DFT results

[HSE] sapphire (Al2O3), Ti_Al-Mg_Al associate (remark: shallow levels aren't counted): highest charge state in which the defect is stable = 1 e, most negative stable charge state = -2 e
[HSE] ordered In0.5Al0.5As(01-18) (R3m), terminated by InAlAs over As, from the bulk band edges: ionization potential = 5.23 eV
[r2SCAN+rVV10 with HSE06 band edges] ordered Hg0.125Cd0.875Te (F-43m), V_Hg center, in the growth that favours it most (remark: further charges may be stable): formation energy for E_F in the middle of the band gap = 1.17 eV
[HSE] Li8TaNb7O24 (R3), Li_Nb center, site 3a at 0 0 0.28 (remark: further charges may be stable): (1+/0) level relative to the valence band maximum = 1.85 eV, (1+/0) level's depth below the conduction band minimum = 3.28 eV